First-principles data

| Crystal | Space group | Functional | Incompressibility [GPa] |
|---|---|---|---|
| TiNbAl4 | Amm2, orthorhombic | SevenNet-l3i5 (machine-learned potential) | 121 |
| Mg5HgO6 | P-6m2, hexagonal | SevenNet-0 (machine-learned potential) | 116 |
| BaCa2S3 | Immm | HSE06 hybrid DFT | 53 |
| NbRuCuAl | F-43m, cubic | PET-OMAD-S (machine-learned potential) | 180 |
| Zr2Mo3N5 | P-6m2 | GGA-PBEsol | 313 |
| ordered Mg1.5Zn0.5YSi2 | Fmmm, orthorhombic | HSE06 hybrid DFT | 77 |
| A15 Mo3Sn | Pm-3n | r2SCAN meta-GGA | 231 |
| ZrTi2Si6 | C222, orthorhombic | GGA-PBEsol | 148 |
| AgInSn | P6_3mc, hexagonal | GGA-PBEsol | 61 |
| Co2Al3 | P-3m1, trigonal | HSE06 hybrid DFT | 156 |
| Ca2NiPd | Fm-3m | DFT-LDA | 68 |
| YPdCdGe2 | I-4m2, tetragonal | HSE06 hybrid DFT | 98 |